crystal & case & functional & remark & result \\
\hline
TiCl4 on the OH/H-terminated Si0.5Ge0.5(100) surface (OH on each dimer's Si, H on its Ge, on alternate sides of the row) & coverage 0.82 per nm², intact & r²SCAN+rVV10 & one random arrangement of the alloy & shortest Ti-O bond length between adsorbate and surface 2.18 Å; O-H(surf)···Cl hydrogen bond length (shortest, H···Cl) 2.36 Å; maximum change in Ti–Cl bond length upon adsorption 0.062 Å \\
NH2/NH-terminated amorphous Si3N4 (4.3 NH2/nm², 4.3 NH/nm²) & reaction N-H* + Ru(PhEt)(Et-chd) → N-Ru(Et-chd)(PhEt·H)* (Ru(PhEt)(Et-chd) = (1-ethyl-1,4-cyclohexadiene)(ethylbenzene)ruthenium) at a full inhibitor layer of acetylacetone (enol) (bound by Hacac + NH2* → C5H7O2* + NH3; 3.4 per nm²), less one molecule per cell,, 1.16 nm² cell & optB88-vdW//r²SCAN+rVV10 & not checked against measurements; a higher saddle may lie on the way; its edge-sharing tetrahedra may be unusually reactive; one patch of a glass that a learned potential made; the slab has a lower form & transition-state level, with the zero of energy at the separated reactants 1.65 eV; barrier height measured from the adsorbed state 2.77 eV; inhibitor-induced shift in transition-state energy (inhibited minus uninhibited surface, each at its best site) 0.93 eV \\
P21/c ZrO2 with 6.25% of the cations replaced by Nd, charge-balanced by O vacancies at 1.56% site concentration & stress-free, one quasi-random Zr30Nd2O63 cell & r²SCAN+rVV10 & - & mass density 5.896 g/cc; effective IR-active phonon frequency 337 cm^-1 \\
wz-Al0.67Sc0.33N:Mg,Hf with 8.33% Mg and 8.33% Hf as percentages of all cation sites & stress-free, one quasi-random Al24Sc16Hf4Mg4N48 cell & HSE06 & not checked against measurements & lattice parameter a 3.355 Å; lattice constant c 4.926 Å \\
Al,Nb-codoped polar orthorhombic Hf0.5Zr0.5O2 (Pca2₁) with 12.5% Al and 12.5% Nb on the cation sites & stress-free, one quasi-random Hf12Zr12Al4Nb4O64 cell & HSE06 on r²SCAN+rVV10 geometries & not checked against measurements & calculated band gap Eg (counting any defect levels) 4.59 eV \\
non-crystalline In-Zn oxide of metal composition In:Zn = 2:1 & O atom (bonded to 4 In at 2.15 to 2.19 Å), defect-free, quenched sample 2 & HSE06 on r²SCAN geometries & such values missed their lab check; a learned potential made the glass & C_Q(¹⁷O) 2.21 MHz \\
pristine surface of amorphous InGaZnO4 & N atom (bonded to 2 C and Hf) of intact adsorbed Hf(NMe2)4, coverage 0.86 per nm² & PBEsol ΔSCF on r²SCAN+rVV10 geometries & its lab check passed, but had no case like this; one small patch, and a learned potential made the glass; partly dissociated, with a bond stretched by over 18% & N 1s BE (vs. E_vac of the adsorbate-free surface, one-point calibration to experiment) 403.76 eV \\
Cr3Si-type SnMo3 & r2SCAN structure & LAK & - & G/A (ballistic) across (001) 0.772 ×10¹⁵ S/m²; G/A (ballistic) across (110) 0.755 ×10¹⁵ S/m²; G/A (ballistic) across (111) 0.758 ×10¹⁵ S/m² \\
wz-AlN with Zr and compensating vacancies on 6.25% and 2.08% of the cation lattice sites, respectively & (0001) film at +1% biaxial strain, one quasi-random Al44Zr3N48 cell, single domain & r²SCAN+rVV10 & not checked against measurements & second-order elastic constant C11 353 GPa; second-order elastic constant C12 130 GPa; second-order elastic constant C13 111 GPa; second-order elastic constant C33 294 GPa; second-order elastic constant C44 118 GPa \\
the reaction C2H5* → CH3CH* + H* on Si-terminated ZrSi2(021) (axes c < a < b) & - & rev-vdW-DF2 & - & breaking C-H bond distance at the TS 1.80 Å; imaginary frequency of the transition state (magnitude, rigid slab) 859 cm^-1; transition-state net Bader charge of the adsorbate -1.16 e; ZPE difference between transition state and initial state -0.17 eV \\
amorphous InGaZnO_x (In/Ga/Zn molar ratio 1/3/6) & O atom (bonded to 1 In and 3 Zn; 2.52 Å from the defect) at interstitial H (charge -1; as a hydroxyl; nearest metals Zn at 2.4 Å, Zn at 2.4 Å, In at 2.6 Å, Zn at 2.7 Å and Zn at 2.7 Å) & r2SCAN & not checked against measurements; a learned potential made the glass; metals trap two of the electrons, and in HSE06 such forms are almost never as stable as charge +1; without the cell's charged background, about 0.2 eV higher per unit of positive charge; with the core hole its sign may differ & initial-state O 1s core-level shift (CLS) from the mean O binding energy in the defect-free film 0.11 eV; ΔEB(O 1s, initial state) with respect to the same site in the defect-free cell -0.61 eV \\
amorphous InGaZnO_x (In/Ga/Zn molar ratio 3/1/1) & O atom (bonded to 2 In, 1 Ga and 1 Zn at 1.97 to 2.15 Å), defect-free, quenched sample 2 & HSE06 on r²SCAN geometries & such values missed their lab check; a learned potential made the glass & C_Q(¹⁷O) 2.78 MHz \\